DFT results

compound & symmetry & theory & remark & enthalpy of formation [eV/atom] \\
\hline
wakefieldite (VYO$_{4}$) & - & vdW-DF-C09 & doubtful: it includes the strain energy of another functional's geometry & -3.30 \\
AlGa$_{3}$In$_{3}$P$_{7}$ & R3m & DFT-LDA & doubtful: it includes the strain energy of another functional's geometry & -0.31 \\
ZnGa$_{2}$In & R$\bar{3}$m & HSE06 hybrid DFT & - & 0.09 \\
ordered CaZnGe$_{0.5}$Sn$_{0.5}$ & P$\bar{6}$m2 & HSE06 hybrid DFT & - & -0.52 \\
Cu$_{4}$Ni$_{6}$LuLa & P6/mmm & DFT-LDA & doubtful: it includes the strain energy of another functional's geometry & -0.25 \\
AuCoSr$_{2}$C & P4/mmm & r2SCAN-L & - & -0.26 \\
Fe2RuCo3Ga6 & C2/m & r2SCAN meta-GGA & doubtful & -0.13 \\
GaAl3PSb3 & Cm & rSCAN & doubtful: it includes the strain energy of another functional's geometry & -0.34 \\